When K2HfH6 (space group P-62m, #189) is calculated with BLYP, the V/N is 13.2 Å³ per atom.